Computed values

the (111) Ta$_4$C$_3$ surface (P4$_1$22) was studied in DFT-r2SCAN, where its γ$_{surf}$ equals 2.89 J/m².
Within DFT-r2SCAN, the (010) surface of Mg2ZnTe3 (Cmc21) is found to have a γ$_{surf}$ of 0.32 J/m².
the (10$\bar{1}$1) Ti$_7$Hf surface (P$\bar{6}$m2) was studied in DFT-r2SCAN, where its γ$_{surf}$ equals 2.14 J/m².
The (110) face of ZnHgNa2Br4 (I-42m) was studied in DFT-r2SCAN, where its γ$_{surf}$ equals 0.10 J/m².
The (101) surface of Cr3Mn2 (I4/mmm) was studied in r2SCAN+rVV10, where its γ$_{surf}$ equals 2.39 J/m².
the (100) xenotime YPO$_4$ surface was studied in r2SCAN+rVV10, where its γ$_{surf}$ equals 0.92 J/m².
Within DFT-r2SCAN, the (11$\bar{1}$) Mn$_3$Sc$_2$Si surface (C2) is found to have a γ$_{surf}$ of 1.64 J/m².
the (010) Ti$_2$ON$_2$ surface (C2/m) was studied in DFT-r2SCAN, where its γ$_{surf}$ equals 1.12 J/m².
Within DFT-r2SCAN, the (113) surface of NaBH4 (P42/nmc) (remark: perhaps lowered by a distortion) is found to have a γ$_{surf}$ of 0.23 J/m².
Within DFT-r2SCAN, the (111) BeFe$_4$V$_2$Si surface (P4/mmm) (no spin) is found to have a γ$_{surf}$ of 3.63 J/m².
Within r2SCAN+rVV10, the (120) CdSrFr$_2$At$_6$ surface (P2$_1$/c) (remark: perhaps lowered by a distortion) is found to have a γ$_{surf}$ of 0.25 J/m².
the (10$\bar{1}$) WAg$_2$K$_8$S$_8$ surface (C2) was studied in DFT-r2SCAN (remark: perhaps lowered by a distortion), where its γ$_{surf}$ equals 0.32 J/m².
Within DFT-r2SCAN, the (2$\bar{1}$$\bar{1}$2) Cr$_2$Te$_3$ surface (P$\bar{3}$1c) is found to have a γ$_{surf}$ of 0.51 J/m².
the (100) SiB$_5$C surface (C2/m) was studied in DFT-r2SCAN (remark: may be polar), where its γ$_{surf}$ equals 2.65 J/m².
The (010) surface of CoPd7S2 (P1) was studied in DFT-r2SCAN (remark: perhaps lowered by a distortion), where its γ$_{surf}$ equals 1.15 J/m².
Within DFT-r2SCAN, the (10$\bar{1}$3) W$_3$Al$_2$N$_6$ surface (P6$_3$22) (remark: may be polar) is found to have a γ$_{surf}$ of 2.94 J/m².
the (111) Al$_2$Fe$_3$B$_2$ surface (Cmmm) was studied in DFT-r2SCAN, where its γ$_{surf}$ equals 1.91 J/m².
Within DFT-r2SCAN, the (001) surface of GeP2 (Pnma) is found to have a γ$_{surf}$ of 0.05 J/m².
Within DFT-r2SCAN, the (112) CoBaO$_2$ surface (C2) (remark: may be polar) is found to have a γ$_{surf}$ of 0.72 J/m².
Within DFT-r2SCAN, the (100) Ni$_4$CoLa surface (Cmmm) is found to have a γ$_{surf}$ of 1.84 J/m².
Within DFT-r2SCAN, the (111) NaCl-type VH surface is found to have a γ$_{surf}$ of 0.79 J/m².
the (11$\bar{2}$0) Mg$_6$Sb$_3$As surface (P3m1) was studied in r2SCAN+rVV10, where its γ$_{surf}$ equals 0.74 J/m².
the (20$\bar{1}$) Sn$_2$Pd$_{13}$Co$_2$Hf$_3$ surface (C2/m) was studied in DFT-PBEsol, where its γ$_{surf}$ equals 1.86 J/m².
Within DFT-r2SCAN, the (013) NiLa$_2$Si surface (Amm2) (no spin) is found to have a γ$_{surf}$ of 0.96 J/m².
Within DFT-r2SCAN, the (221) surface of TiMnRu2 (Fm-3m) is found to have a γ$_{surf}$ of 2.69 J/m².
Within DFT-r2SCAN, the (01$\bar{1}$2) GaBiO$_3$ surface (P3$_1$) (remark: perhaps lowered by a distortion) is found to have a γ$_{surf}$ of 1.08 J/m².
the (010) GaFe$_2$Sm$_6$ surface (Immm) was studied in DFT-r2SCAN, where its γ$_{surf}$ equals 1.06 J/m².
the (101) CrTa$_4$Si$_3$ surface (I4/mcm) was studied in DFT-r2SCAN, where its γ$_{surf}$ equals 2.81 J/m².
the (210) Sn$_5$Mn$_8$Ti$_3$ surface (Pm$\bar{3}$m) was studied in DFT-r2SCAN, where its γ$_{surf}$ equals 1.18 J/m².
the (110) HfSb surface (P2$_1$3) was studied in DFT-r2SCAN, where its γ$_{surf}$ equals 1.21 J/m².
Within DFT-r2SCAN, the (010) Cr$_4$GdNaS$_8$ surface (Pmn2$_1$) is found to have a γ$_{surf}$ of 0.54 J/m².
The (331) surface of CsK2As (Fm-3m) was studied in r2SCAN+rVV10, where its γ$_{surf}$ equals 0.33 J/m².